Calculated properties

Task: estimate the DFT-r2SCAN result for the recoil ejection of HfF from the surface of hydroxylated monoclinic HfO2(001), with 7.6 bridging OH per nm², then modified (added HF: 5.7 per nm²) (kick along the outward normal to the group HfF as a whole, which has 5 Hf-O and 1 Hf-F bonds to the surface and whose Hf lies 1.93 Å below the highest atom, 1.06 nm² cell at 0 K).
Answer: mean length of its Hf-O bonds to the surface (before the kick) 2.12 Å, length of its Hf-F bond to the surface (before the kick) 2.10 Å, Hf-F bond length within the group (before the kick) 2.03 Å, total Bader charge of the group (before the kick) 1.94 e, Bader charge of the kicked Hf (before the kick) 2.70 e and mean Bader charge of the F bonded to it (before the kick) -0.77 e